[PBE] SnGe2Te3 (space group Cm, no. 8), neutral vacant Ge site (site 2 of 2), 24-site supercell, all Δμ = 0 relative to the elemental phases: E_form = 0.49 eV
[PBE] ordered In0.75Ga0.25P0.25As0.75 (space group R3m, no. 160), neutral In-on-P antisite, 32-site supercell, all Δμ = 0 relative to the elemental phases: E_form = 1.59 eV
[r2SCAN] Cd3HgZnSe5 (space group Cm), neutral Se vacancy (site 6 of 6), 40-atom cell, from the pure elements: E_form = 1.87 eV
[PBEsol] ZrTiN (space group Cmmm, no. 65), neutral vacant Ti site, 24-site supercell, all Δμ = 0 relative to the elemental phases: E_form = 3.59 eV
[vdW-DF-C09] ordered Ge0.25Si0.75 (space group Pmn2_1, no. 31), neutral vacant Ge site, Si-rich chemical potentials, 32 atoms per supercell, biaxial ε∥ = +1.5% in (001) (remark: doubtful: it includes the strain energy of another functional's geometry): E_form = 3.61 eV
[PET-OMAD-S (machine-learned potential)] Nb2CAl MAX phase, neutral vacant Nb site, 32-site supercell, all Δμ = 0 relative to the elemental phases: E_form = 4.00 eV
[SevenNet-0 (machine-learned potential)] NbMoN2 (space group P-6m2), neutral C interstitial, 36-atom cell, from the pure elements: E_form = 1.49 eV
[PET-OMat-S (machine-learned potential)] Heusler MnCo2Si (space group Fm-3m, no. 225), neutral vacant Co site, 32-site supercell, all Δμ = 0 relative to the elemental phases: E_form = 1.11 eV